DFT results

At the GFN1-xTB (tight binding) level, the point defect As_{Ge} (site 2 of 6) in ordered Si0.5Ge0.5 (space group P3m1) (1 in 18) shows a computed largest E_g near the Fermi energy of 0.289 eV and a computed ε(lowest unoccupied) − ε(highest occupied) of 0.000 eV. Experimentally, Si0.5Ge0.5 (alloy, amorphous) has an optical gap of 1.45 eV (film, hydrogenated a-Si,Ge:H, about 50 at.% Ge, glow discharge, Tauc plot).